* bare Si(100), with buckled dimers (p(2×2)), surface Si atom (bonded to 3 Si, and to C of the adsorbate; 0.3 Å below the adsorbate-free surface's top heavy atom) beside reacted acetylacetone (enol) (split into C5H7O (on Si) and OH (on Si)), coverage 0.85 per nm²: r²SCAN+rVV10 (remark: other products may be lower) smallest bond length d(Si–Si) 2.32 Å, largest bond length d(Si–Si) 2.46 Å, silicon–carbon bond distance to the adsorbate 1.88 Å
* clean Ru(0001), reaction HfCp(NMe2)3 → Hf(C5H5)(NMe2)2* + NMe2* (HfCp(NMe2)3 = (cyclopentadienyl)tris(dimethylamido)hafnium) at a full inhibitor layer of butanal (bound by butanal → C4H7O* + ½ H2; 3.8 per nm²), 1.57 nm² cell, gas at 10 Pa: transition-state theory on rev-vdW-DF2//r²SCAN+rVV10 (remark: not checked against measurements; an unconfirmed saddle; with estimated vibrations) log10 of the first-order rate constant for reaction of the adsorbed species, in s⁻¹, at 250 °C -13.5
* clean W(110), reaction WCl5 → WCl4* + Cl* at a full inhibitor layer of acetylacetone (enol) (bound by Hacac → C5H7O2* + ½ H2; 2.7 per nm²), less one molecule per cell,, 1.48 nm² cell, gas at 10 Pa: transition-state theory on rev-vdW-DF2//r²SCAN+rVV10 (remark: not checked against measurements; the product can fall back, so it assumes a further step that takes 1 s; with estimated vibrations) log₁₀ of the net reaction rate per surface site (s⁻¹) at 250 °C, side reactions ignored -2.4, log₁₀ of the net reaction rate per surface site (s⁻¹) at 400 °C, side reactions ignored -1.8, log₁₀ of the net reaction rate per surface site (s⁻¹) at 550 °C, side reactions ignored -1.5
* interfacial O in the Ir(111)/N-TiN(111) coincidence interface (N-terminated TiN), one solute atom per 1.02 nm², matched at 16:13 surface cells, rotated by 13.9°, TiN strained by 0.8% and 0.8%: r2SCAN meta-GGA (remark: not checked against measurements; an idealized interface, with no sites tried inside the TiN) minimum segregation energy over all sites, relative to a substitutional site in bulk Ir (negative if bound) -2.24 eV
* the reaction Rh(CH3CH(CH2)CH3)(PF3)2* + H* → Rh(PF3)2* + CH3CH(CH3)CH3* on Al/Rh-terminated RhAl(110): harmonic transition-state theory on r²SCAN+rVV10//rev-vdW-DF2 (remark: the same calculation in rev-vdW-DF2 missed its lab check on barriers) log10 of the forward rate constant in site⁻¹ s⁻¹ at 200 °C and unit coverages 8.8, log10 of the forward rate constant in site⁻¹ s⁻¹ at 300 °C and unit coverages 9.6, log10 of the forward rate constant in site⁻¹ s⁻¹ at 400 °C and unit coverages 10.1, log10 of the reverse reaction rate per site in s⁻¹ at unit coverages and 300 °C 2.5
* low-density a-InGaZnO$_{4}$ model with ρ = 4.75 g·cm⁻³, Ga atom (bonded to 4 O; 3.36 Å from the defect) at an O vacancy (charge 0; the missing O was bonded to 2 In and 1 Ga; nearest metals Ga at 1.6 Å, In at 1.8 Å, In at 2.4 Å, Ga at 3.4 Å and In at 3.6 Å): HSE06 on r²SCAN geometries (remark: such values missed their lab check; a learned potential made the glass) gallium-71 quadrupolar coupling C_Q 13.6 MHz
* formation of [TiO(C$_{2}$H$_{4}$NO$_{2}$)(OH)$_{3}$(H$_{2}$O)]²⁻ from [TiO(OH)$_{4}$]²⁻ and C$_{2}$H$_{5}$NO$_{2}$ in aqueous solution, ligand, in any protonation state: glycinate: DLPNO-CCSD(T)/CBS//B3LYP-D4 plus ωB97M-V/SMD solvation with no outer waters (remark: not checked against measurements, and ωB97M-V/SMD's mean absolute error on binding constants is 8.1 log units) log K$_{eq}$ at 25 °C 2.3
* gas-phase reaction CH2NCCH → CH2N + CHC: a collision-limit estimate on ωB97M-V//PBE0-D3(BJ) with Lindemann falloff (remark: not checked against measurements) log10 of the upper limit to the rate constant in s⁻¹ at 300 °C in 100 Pa of N$_{2}$ -23.8